Computed values

Crystal  Case  Theory  Remark  Result
CH3C(C)C(CH3)O adsorbed on Ru(0001)  -  rev-vdW-DF2  -  shortest C–Ru bond length between adsorbate and surface 1.99 angstrom; shortest O–Ru bond length between adsorbate and surface 2.08 angstrom; d$_{max}$(C-C) within the adsorbate 1.52 angstrom; intramolecular C–O bond length of the adsorbed species 1.28 angstrom
gas-phase reaction B(NMe2)(OiPr)2 → B(NMe2)(OiPr) + OiPr  -  PBE0-D3(BJ)  not checked against measurements  bond dissociation enthalpy, ΔH_298 511.0 kJ/mol; molar reaction entropy Δ_rS_m at 298 K and 1 bar 213 J/(mol K)
hydroxylated monoclinic ZrO$_{2}$($\bar{1}$11) surface with a bridging OH density of 4.5 nm⁻²  reaction OH* + CF3COOH → O2CCF3* + H2O (surface group's replacement), slab model with a 1.33 nm² lateral cell  r2SCAN+rVV10  not checked against measurements; a more strongly bound state lies off this path  adsorption energy before reaction (negative if bound) -1.32 eV
zincblende BP  gallium replacing boron, charge state q = 0  HSE06  -  isotropic on-site force constant of Ga 20.4 eV/Å²